DFT results

Calculations on orthorhombic ScBeRbSe₃ (space group Cmcm, #63) with r²SCAN+rVV10 yield an electric field gradient (EFG) V_zz at rubidium nuclei of 3.01 ×10²¹ V/m², an EFG asymmetry parameter η at the Rb site of 0.86, a Rb NQCC (absolute value) of 9.70 MHz, a highest Rb NQR frequency of 5.42 MHz, an electric field gradient (EFG) V_zz at beryllium nuclei of -0.27 ×10²¹ V/m² and an EFG asymmetry parameter η at the Be site of 0.59.